Calculated properties

We ran r²SCAN+D3(BJ)+SOC on CaBiS2Br (C2/m) and found that its reciprocal of the direction-averaged inverse hole effective mass is 2.639 m₀.

When the (100) surface of CsHO (Pnma) (11.0 Å film) is calculated with DFT (PBEsol), the E_vac − E_VBM is 3.55 eV.

When InGa4AlAs6 (P3) is calculated with PET-MAD-S 1.6 (machine-learned potential), the Debye temperature ΘD from the average sound velocity is 311.6 K.

When the (001) surface of La3RhSe2 (I4/mmm) (8.9 Å film) is calculated with hybrid DFT (HSE06), the DOS within ~0.2 eV of EF is 0.442 states/eV per atom.

When the Y_Hf defect in HfSe3 (hafnium triselenide) (P21/m) (1/8 substitution) is calculated with r²SCAN+D3(BJ), the lattice parameter a is 5.412 Å, the lattice parameter b is 3.738 Å, the lattice parameter c is 9.548 Å, the mean dopant-site bond length (CN = 8) is 2.897 Å and the ΔV_atom/V_atom is 1.626 %.

When a (101)-oriented surface of Zr4NiAg (P4/mcc) (slab thickness = 4.1 Å) is calculated with BEEF-vdW, the DOS within ~0.2 eV of EF is 1.460 states/eV per atom.

When HgBi2 (P-3m1) is calculated with PET-MAD-S 1.6 (machine-learned potential), the isotropic shear modulus μ (Hill approximation) is 11.35 GPa, the aggregate Young's modulus Y (VRH) is 29.51 GPa, the elastic stiffness coefficient c11 is 53.17 GPa, the elastic stiffness coefficient c12 is 16.26 GPa, the elastic stiffness coefficient c13 is 17.55 GPa and the elastic stiffness coefficient c33 is 25.74 GPa.

We ran DFT (r2SCAN) on the S_O defect (5-fold site) in Ba2YZrO6 (C2/m) (1/18 substitution) (remark: doubtful) and found that its substitutional energy is 2.78 eV.

When IrGaAl4 (I41/amd) is calculated with DFT (PBEsol), the formation energy is -0.41 eV per atom.

When the (11-20) surface of CaTaN2 (R-3m) (9.4 Å film) is calculated with rev-vdW-DF2, the work function φ is 2.75 eV.

We ran r²SCAN+rVV10 on the Ru_Nb defect in fergusonite lutetium niobate (doped with 12.5% ruthenium) and found that its net spin magnetic moment per cell is 1 Bohr magnetons and its max. atomic spin moment ms is 0.536 Bohr magnetons.

We ran DFT (PBEsol) on the Rh_Co defect in XA-type Fe2CoSi (1/8 substitution) and found that its DOS within ~0.4 eV of EF is 0.582 states/eV per atom, its spin polarization near EF is 2.07 %, its net spin magnetic moment per cell is 38.98 Bohr magnetons and its max. atomic spin moment ms is 2.657 Bohr magnetons.

We ran PET-OMat-S (machine-learned potential) on the (10-10) surface of FeCo5 (P-3m1) (10.2 Å film) (remark: doubtful: the cells may differ in a second way, such as a distortion that only some of them made, so their differences needn't come from the stated change) and found that its surface energy is 2.42 J m-2.

We ran WC on the Cd_Nb defect in cubic BaNbO3 (1/8 substitution) and found that its DOS within ~0.4 eV of EF is 0.277 states/eV per atom.

When the (100) surface of Ru2CoNiAl4 (I4/mmm) (4.2 Å film) is calculated with DFT (r2SCAN), the average nearest-neighbor distance ⟨dNN⟩ is 2.444 Å, the film thickness (nucleus to nucleus) is 2.109 Å and the separation of the closest pair of atoms is 2.399 Å.

We ran hybrid DFT (HSE06) on the H_O defect (site 1 of 2) in CdBi2PbO6 (R3) (1/24 substitution) and found that its net spin magnetic moment per cell is 1 Bohr magnetons and its max. atomic spin moment ms is 0.206 Bohr magnetons.